DFT results

PBEsol predicts that the point defect Va$_\text{Rh}$ (q = 0) (13-fold site) in YSc$_{2}$Rh$_{3}$ intermetallic (space group P4/mmm) (24-atom supercell, referenced to the pure elements) has a ΔE$_{f}$ of 2.04 eV. BEEF-vdW gives a (100)-oriented surface of ThCr2Si2-type Fe$_{2}$Ge$_{2}$Tb (d$_{slab}$ = 7.9 Å) an average DOS within approximately ±0.2 eV of the Fermi level of 1.302 states/eV per atom, a spin polarisation near the Fermi level of -56.02 % and a highest spin moment of any atom of 5.631 Bohr magnetons. r2SCAN+D3(BJ) predicts that Sb$_{3}$AsS$_{6}$ (space group P2$_{1}$/m) has a harmonic average of the effective mass of holes over crystal directions of 0.600 m₀. HSE06 gives the (001) surface of MgSi2O5 (space group Cmcm) (19.2 Å film) an average nearest-neighbor distance of 1.706 Å, a film thickness (nucleus to nucleus) of 18.36 Å and a minimum nearest-neighbour distance of 1.548 Å. HSE06+D3 predicts that a 2D slab of Y$_{2}$GeCl$_{2}$ (space group R$\bar{3}$m) (3L) has an average nearest-neighbor distance of 2.820 Å, a vertical distance between the top and bottom atoms of 25.15 Å and an average interlayer distance d of 9.409 Å. PBEsol predicts that the (110) surface plane of PtAg intermetallic (space group P4/nmm) (5.9 Å thick) has a γ$_{surf}$ of 1.72 J m-2. HSE06 gives the point defect In$_\text{Sn}$ in chalcopyrite SnCdAs$_{2}$ (space group I$\bar{4}$2d) (sublattice concentration 1/8) (remark: doubtful: it includes the strain energy of another functional's geometry) a substitution energy E$_{sub}$ of 0.39 eV. r2SCAN+rVV10 predicts that the point defect Hg$_\text{Ag}$ (site 1 of 2) in CuAg$_{2}$AsS$_{4}$ (space group I$\bar{4}$) (sublattice concentration 1/8) has a substitution energy E$_{sub}$ of 0.75 eV. PBEsol predicts that Pb$_{4}$Ta$_{4}$SeS$_{7}$ (space group Cm) has an average volume per atom of 21.6 Å3/atom. SCAN+rVV10 predicts that a neutral Ga-on-La antisite in MgLaPd2Ga (space group I-4m2) (25-atom cell) has an average DOS within approximately ±0.4 eV of the Fermi level of 0.467 states/eV per atom. BEEF-vdW predicts that the (101) surface plane of Zr$_{5}$Ru$_{4}$Cu intermetallic (space group P4/mmm) (12.6 Å thick) has a calculated band gap E$_{g}$ of 0.00 eV. HSE06 gives the (110) surface of Rh4PdAl5 (space group P4/mmm) (6.3 Å film) an average DOS within approximately ±0.2 eV of the Fermi level of 0.389 states/eV per atom. AM05 gives GeSi$_{11}$ (space group C222) a calculated largest gap near E$_{F}$ of 0.493 eV and a calculated energy gap between occupied and unoccupied states of 0.493 eV. optB88-vdW gives the point defect Zn$_\text{Ga}$ (4-fold site) in lanthanum palladium gallium silicide (La$_{2}$Pd$_{4}$Ga$_{3}$Si) (space group C222) (sublattice concentration 1/9) (remark: doubtful: it includes the strain energy of another functional's geometry) a substitution energy E$_{sub}$ of 0.02 eV. HSE06 gives CoBa$_{2}$B$_{2}$O$_{6}$ (space group C2/m) (remark: not the ground state) an average volume per atom of 12.7 Å3/atom. HSE06 gives the point defect Ga$_\text{Al}$ in LaPtNiAl intermetallic (space group R3m) (sublattice concentration 1/8) an average DOS within approximately ±0.4 eV of the Fermi level of 0.467 states/eV per atom.